First-principles data

Crystal & Symmetry & System & Functional & Remark & Result \\
\hline
dissociation of MoO$_2$Cl$_2$* into MoO$_2$Cl* and Cl* on the Si-terminated (112) surface of tetragonal MoSi$_2$ precovered with 4.8 Cl atoms/nm² & - & cell cross-section 1.24 nm^2 & rev-vdW-DF2 & this method missed its lab check on clean surfaces' barriers; the surface itself rearranges; the layer rearranges into a higher form than its reference, and a lower one may exist; no saddle, as the path falls straight to the products; the top lies below the separated reactants or products & maximum energy along the proposed reaction path, relative to the adsorbed reactant -0.06 eV; maximum energy along the proposed reaction path, relative to the gas-phase reactant -2.19 eV \\
cubic diamond (carbon) & - & defect pair of the C self-interstitial and a substitutional Mg atom ($\mathrm{C_{i}}$–$\mathrm{Mg_{C}}$), charge -1, spin 1/2, about Cs symmetry, nucleus: C with 4 C at 1.38 to 1.55 Å, 1.38 Å from the atom with the most spin & HSE06 & - & A(¹³C) principal value (smallest in magnitude) -22.9 MHz; principal ¹³C hyperfine coupling constant of intermediate magnitude -24.7 MHz; largest-magnitude principal value of the ¹³C hyperfine tensor -29.0 MHz; core contribution to A$_{iso}$(¹³C) 3.08 MHz \\
the reactant complex of the gas-phase protolysis TiI4 + CH3CH2OH → Ti(CH3CH2O)I3 + HI & - & singlet & PBE0-D3(BJ)//ωB97X-D3(BJ) & not checked against measurements & relative enthalpy ΔH at 298 K (isolated reactants taken as zero) -45.7 kJ mol⁻¹ \\
the aqueous oxidation of the Si-H bond of SiH2(GeH3)-H (a cluster model of SiGe) by peracetic acid with HF & - & 3 further explicit waters, etchant at 1 mol/L, its parts already together, multistep oxidation & ωB97M-V/SMD//B3LYP-D4 & this method missed its lab check; no saddle was found, so a constrained structure stands in for it & E$_{el}$(TS1) − E$_{el}$(separated reactants) for Si–O bond formation with H transfer 55.7 kJ mol⁻¹ \\
Fe_6 cluster on β-Si$_3$N$_4$(10$\bar{1}$0) with 4.5 NH$_2$ and 4.5 NH groups per nm² & - & non-reacted adsorption configuration & r²SCAN+rVV10 & this method missed its lab check; the flat form isn't level & E(heaped or upright) − E(flat-lying) -2.85 eV \\
reactant complex of the gas-phase protolysis Cu(dmap)2 + (CH3)2NNH2 → Cu(CH3N(CH3)NH)(dmap) + Hdmap & - & doublet; Hdmap: 1-dimethylamino-2-propanol, dmap: 1-dimethylamino-2-propoxide & ωB97X-D3(BJ) & - & H–O separation for the bond created by the reaction 2.05 angstrom; H-O MBO (bond formed on reaction) 0.07 \\
amorphous indium gallium zinc oxide with an atomic ratio of In:Ga:Zn = 3:1:1 & - & In atom (bonded to 6 O; 3.75 Å from the defect) at interstitial H (charge -1; as H on metal; nearest metals Zn at 1.9 Å, In at 1.9 Å, In at 2.1 Å, In at 3.1 Å and In at 3.2 Å) & r2SCAN & such values missed their lab check, which had only other elements; a learned potential made the glass; usually not the lowest form at this charge; includes a lasting rearrangement of the glass & quadrupole coupling constant C_Q of ¹¹⁵In 230 MHz; electric-field-gradient (EFG) asymmetry η 0.86 \\
bare (110)-oriented Mo & - & band of the antisymmetric C-H stretch of CH3 bonded to three Mo (one mode per cell) at the reacting site after the step AlMe2(OiPr) → AlMe(OiPr)* + Me*, supercell cross-section 1.1 nm² & rev-vdW-DF2 & not checked against measurements; the product may have lower forms & I$_{IR}$ per cell (E ⊥ surface) 0.0 km/mol \\
SiH$_2$(a) → SiH(a) + H(a) on Ti$_5$Si$_3$(0001)-Si/Ti & - & - & harmonic transition-state theory on r²SCAN+rVV10//rev-vdW-DF2 & the same calculation in rev-vdW-DF2 missed its lab check on barriers; run without spin, with rev-vdW-DF2's change with spin added; the program warned about an electronic state; the barrier may be too low, as DFT didn't follow the whole path & log10 of the forward rate coefficient in s⁻¹ at 200 °C 10.1; log10 of the forward rate coefficient in s⁻¹ at 300 °C 10.7; log10 of the forward rate coefficient in s⁻¹ at 400 °C 11.1; log10 of the reverse reaction rate per site in s⁻¹ at unit coverages and 300 °C 2.6 \\
first transition state in the aqueous cleavage of the Si-C bond of SiH-CH2 at a corner of the cage Si4(CH2)6, whose other corners bear H (a cluster model of SiC) by HF & - & 3 further explicit waters, etchant at 1 mol/L, direct path with no adduct; at this point: 2 H transfers & ωB97M-V/SMD//B3LYP-D4 & - & WBI of the Si–C bond to the leaving group 0.64; q$_{IAO}$(central Si) 1.24 e; partial charge on the leaving carbon from intrinsic atomic orbital analysis -1.07 e \\
(0001) face of alpha-phase Al$_2$O$_3$, hydroxylated to 5.1 terminally bound and 5.1 bridge-bonded OH per nm² & - & Zr atom (in C9H17N2Zr; bonded to 2 N and 5 C, and to O of the surface) of the adsorbed product of the step O-H* + ZrCp(NMe2)3 → O-Zr(C5H5)(NMe2)2* + HNMe2, at a coverage of 0.73/nm² & HSE06 ΔSCF on r²SCAN+rVV10 geometries & not checked against measurements; the product may have lower forms; less sure for a transition metal in a compound & shift in Zr 3d5/2 binding energy from Zr bonded to 3 N and 5 C in gas-phase ZrCp(NMe2)3 1.45 eV \\
conversion of 5 gaseous Ti(N(CH$_3$)$_2$)4 and 2 gaseous Si$_2$Cl$_6$ into solid Ti$_5$Si$_4$, 20 gaseous CH$_3$NCH$_2$, 4 gaseous H$_2$ and 12 gaseous HCl & - & - & rev-vdW-DF2 & this method missed its lab check, putting depositions too far uphill & ΔE$_{el}$ for the reaction 34.58 eV; Δ$_r$G at 200 °C, p$_i$ = 1 bar for every gas 11.44 eV; Δ$_r$G at 300 °C, p$_i$ = 1 bar for every gas 7.32 eV; Δ$_r$G at 400 °C, p$_i$ = 1 bar for every gas 3.20 eV \\
the reaction AlH(N(CH3)2)2* → AlH(N(CH3)2)* + N(CH3)2* on Al-terminated NiAl(100) & - & - & rev-vdW-DF2 & this method missed its lab check & activation energy from the adsorbed reactant 0.87 eV; apparent activation energy relative to the gas-phase reactant -2.58 eV \\
m-zirconium oxide & - & defect pair of Si substituting for Zr and Si substituting for Zr ($\mathrm{Si_{Zr}}$–$\mathrm{Si_{Zr}}$), charge +1, C1 symmetry, atom: the defect's Si with the shorter distance to its nearest O, with 4 O as neighbours & r2SCAN & - & largest principal self-force constant with all other atoms frozen 47.2 eV/Å²; self-force constant along the middle principal axis with the rest of the lattice frozen 40.8 eV/Å²; minimum principal value of the onsite force-constant tensor Φ$_{ii}$ (all other atoms clamped) 29.6 eV/Å² \\
ordered AlSb$_{0.75}$As$_{0.25}$ & P$\bar{4}$3m & Pt substituting for Al ($\mathrm{Pt_{Al}}$), alloy with an ordered atomic arrangement & r²SCAN+rVV10 & - & Q$_{Bader}$(Pt), q = 0 -0.60 e \\
reaction Ru(C6H6)(chd)* → Ru(cyclo[CCHCHCHCHCH])(chd)* + H* on Al-terminated RuAl(100) precovered with 4.3 C2H5 per nm² & - & 1.61 nm² cell, chd: 1,3-cyclohexadiene & optB88-vdW//rev-vdW-DF2 & the same calculation in rev-vdW-DF2 missed its lab check on clean surfaces' barriers; the barrier may be too high, as the path starts above the reactants' lowest state; the barrier may be too low, as DFT didn't follow the whole path & activation energy from the adsorbed reactant 1.65 eV; apparent activation energy relative to the gas-phase reactant 0.91 eV; difference in gas-referenced transition-state energy between the covered and clean surfaces (covered − clean) 0.99 eV \\
amorphous In-Ga oxide (In:Ga = 1:5) & - & Ga atom (bonded to 4 O; 3.89 Å from the defect) at an O vacancy holding two H (charge +2; as one H on metal and a hydroxyl; the missing O was bonded to 3 Ga; nearest metals Ga at 1.9 Å, Ga at 2.2 Å, Ga at 2.3 Å, In at 3.5 Å and Ga at 3.7 Å) & r2SCAN & such values missed their lab check; a learned potential made the glass; the sign means little, as η is near 1 & ⁷¹Ga quadrupole coupling C_Q (eQV_zz/h) 15.3 MHz; electric-field-gradient (EFG) asymmetry η 0.93 \\
monoclinic HfO2 & P21/c & S on O's site next to Ti on Hf's site, in its lowest form at each charge & r2SCAN & its two charges lie on unlike sites or axes; not checked against measurements & transition level ε(−/0) measured from the VBM 3.31 eV; pressure coefficient of the energy separation from the VBM up to the (0/-1) level -29 meV/GPa; pressure coefficient of E$_C$ − ε(0/-1) 34 meV/GPa \\
clean GaN(10$\bar{1}$0) & - & band of the rock of CH3 bonded to N (the highest in wavenumber of 3 such; one mode per cell) at the reacting site after the step SiMe3(NMe2) → SiMe3* + NMe2*, supercell cross-section 1.0 nm² & rev-vdW-DF2 & not checked against measurements; the product may have lower forms & I$_{IR}$ per cell (E ⊥ surface) 5.0 km/mol \\
hexagonal lanthanum(III) oxide & P$\bar{3}$m1 & defect pair of Sr substituting for La and F substituting for O ($\mathrm{Sr_{La}}$–$\mathrm{F_{O}}$), charge +1, spin 1/2, on the O site with 6 La at a mean 2.73 Å, about C1 symmetry, nucleus: La with 7 O at 2.29 to 2.82 Å, 2.82 Å from the atom with the most spin & HSE06 & a lower, rearranged state exists; the isotropic part lacks core polarization & isotropic hyperfine constant a$_{iso}$ of ¹³⁹La -22.8 MHz; anisotropic ¹³⁹La hyperfine coupling constant b (A∥ = a + 2b) 7.41 MHz \\
amorphous SiO$_2$ terminated by -OSi(CH₃)₃ at 2.1 nm⁻² and -OH at 2.1 nm⁻² & - & etch step (*O)3Si(OH) + HF(g) + H2O(g) → (*O)2SiF(OH) + *OH + H2O(g) (HF breaking the Si-O back bond, with H2O as the proton's relay), Si site with initial Si-O bond lengths of 1.60, 1.61, 1.62 and 1.65 Å, cleavage of the 1.61 Å bond, 1.45 nm² surface cell & transition-state theory on HSE06-D3(BJ)//r²SCAN+rVV10 & r2SCAN+rVV10 missed its lab check on barriers; a higher saddle may lie on the way; a lower path may exist; one patch of a glass that a learned potential made; one site of one small amorphous model; the products lie above the transition state & log10 of the rate constant in s⁻¹ for reaction from the adsorbed state at 25 °C -14.2; log10 of the rate constant in s⁻¹ for reaction from the adsorbed state at 250 °C -2.4; log10 of the rate constant in s⁻¹ for reaction from the adsorbed state at 600 °C 4.0 \\
cobalt & P6$_3$/mmc & freestanding 1.19 nm (0001) film, 6-atomic-layer slab, ordered F adsorption on the top side at a coverage of 9.6 × 10¹⁴ atoms/cm², conduction along [1$\bar{1}$00] at 300 K & RPBE on rescaled PBEsol geometries & not checked against measurements; for the clean film: a lower magnetic state may have been missed & G$_{bal}$/G$_{bal}$,clean along the same crystal direction 0.890 \\
a single Na adatom on Si(111), with one Cl on each top Si atom & - & - & transition-state theory on HSE06//r²SCAN+rVV10 with r²SCAN+rVV10's prefactor & the same calculation in r2SCAN+rVV10 missed its lab check on barriers; the program warned about an electronic state; may depend on the cell and k-mesh; only a scale, as the barrier is under 3 kT & rate constant k$_{hop}$(400 °C) per path, easiest direction 2.3e+11 s⁻¹ \\
a Si vacancy near the interface of SiO2 on Si0.75Ge0.25(001) strained to Si & - & 0.9 Å into the Si0.75Ge0.25 from interface 1, at a site bonded to 2 O + 2 Si & HSE06 & one site in one model; one charge is only metastable; the defect moves or rebonds away from this site; includes a wider rearrangement of the stack; its rebonding leaves an atom further out short of a bond; this method missed its lab check; includes rebonding & ε$_{vert}$(-2→-1) − E$_{VBM}$(Si$_{0.75}$Ge$_{0.25}$) 0.35 eV; relaxation energy after the vertical transition from charge -2 to -1 0.71 eV; configuration-coordinate difference ΔQ between the -1 and -2 charge states 29.1 amu^½ Å \\